Computed values

compound  symmetry  functional  result
Pt$_{12}$VZn$_{3}$  P4/mmm, #123  PET-OMat-S (machine-learned potential)  arithmetic mean of the Voigt and Reuss shear moduli 70.74 GPa; Young's modulus (Voigt–Reuss–Hill average) 190.6 GPa; second-order elastic constant C$_{11}$ 275.4 GPa; second-order elastic constant C$_{12}$ 176.1 GPa; second-order elastic constant C$_{13}$ 175.4 GPa; second-order elastic constant C$_{33}$ 262.9 GPa
BaN$_{3}$Sr$_{2}$Ta  Amm2, #38  PET-MAD-S 1.6+D3(BJ) (machine-learned potential)  arithmetic mean of the Voigt and Reuss shear moduli 33.77 GPa; Young's modulus (Voigt–Reuss–Hill average) 87.59 GPa; highest zone-center phonon frequency of the computed cell 759.2 1/cm; alloy formation enthalpy from the Cmcm parent compounds Sr$_{3}$TaN$_{3}$ and Ba$_{3}$TaN$_{3}$ 26.55 meV atom⁻¹; ν$_{VRH}$ 0.297; longitudinal sound speed in the polycrystalline material 4.356 km s⁻¹
AsCaHZn  R$\bar{3}$m, #166  PET-OMat-S (machine-learned potential)  arithmetic mean of the Voigt and Reuss shear moduli 39.41 GPa; Young's modulus (Voigt–Reuss–Hill average) 95.07 GPa; second-order elastic constant C$_{11}$ 118.5 GPa; second-order elastic constant C$_{12}$ 30.87 GPa; second-order elastic constant C$_{13}$ 24.69 GPa; second-order elastic constant C$_{33}$ 92.28 GPa
Li$_{4}$Nb$_{5}$O$_{32}$Ta$_{7}$  P1, #1  SevenNet-0+D3(BJ) (machine-learned potential)  arithmetic mean of the Voigt and Reuss shear moduli 54.04 GPa; Young's modulus (Voigt–Reuss–Hill average) 137.3 GPa; highest zone-center phonon frequency of the computed cell 881.7 1/cm; alloy formation enthalpy from the P21/c parent compounds LiNb$_{3}$O$_{8}$ and LiTa$_{3}$O$_{8}$ -0.645 meV atom⁻¹; ν$_{VRH}$ 0.271; longitudinal sound speed in the polycrystalline material 5.036 km s⁻¹
CN$_{3}$Zr$_{6}$  C2, #5  PET-OMat-S (machine-learned potential)  arithmetic mean of the Voigt and Reuss shear moduli 104.4 GPa; Young's modulus (Voigt–Reuss–Hill average) 260.6 GPa; highest zone-center phonon frequency of the computed cell 570.0 1/cm; alloy formation enthalpy from the Immm parent compounds Zr$_{3}$N$_{2}$ and Zr$_{3}$C$_{2}$ -23.10 meV atom⁻¹; ν$_{VRH}$ 0.248; longitudinal sound speed in the polycrystalline material 6.840 km s⁻¹
HfNiSi$_{2}$Ti  I$\bar{4}$m2, #119  PET-OMat-S+D3(BJ) (machine-learned potential)  arithmetic mean of the Voigt and Reuss shear moduli 44.89 GPa; Young's modulus (Voigt–Reuss–Hill average) 123.3 GPa; second-order elastic constant C$_{11}$ 190.8 GPa; second-order elastic constant C$_{12}$ 158.0 GPa; second-order elastic constant C$_{13}$ 124.4 GPa; second-order elastic constant C$_{33}$ 261.8 GPa
half-Heusler RhSbZr  -  GAM  arithmetic mean of the Voigt and Reuss shear moduli 63.57 GPa; Young's modulus (Voigt–Reuss–Hill average) 163.1 GPa; second-order elastic constant C$_{11}$ 196.9 GPa; second-order elastic constant C$_{12}$ 89.12 GPa; second-order elastic constant C$_{44}$ 70.97 GPa; ν$_{VRH}$ 0.283
Au$_{2}$BaSn  R$\bar{3}$m, #166  MACE-MPA-0 (machine-learned potential)  arithmetic mean of the Voigt and Reuss shear moduli 16.69 GPa; Young's modulus (Voigt–Reuss–Hill average) 43.79 GPa; second-order elastic constant C$_{11}$ 71.48 GPa; second-order elastic constant C$_{12}$ 35.74 GPa; second-order elastic constant C$_{13}$ 23.93 GPa; second-order elastic constant C$_{33}$ 49.79 GPa